Calculated properties

## amorphous In-Zn mixed oxide with a molar In-to-Zn ratio of 1:3, O atom (bonded to 1 In and 3 Zn; 3.92 Å from the defect) at interstitial H (charge +1; as a hydroxyl; nearest metals Zn at 2.3 Å, Zn at 2.5 Å, Zn at 2.5 Å, Zn at 2.5 Å and In at 2.6 Å)
HSE06 on r²SCAN geometries results
remark: such values missed their lab check; a learned potential made the glass
¹⁷O quadrupole coupling constant (C_Q): -2.88 MHz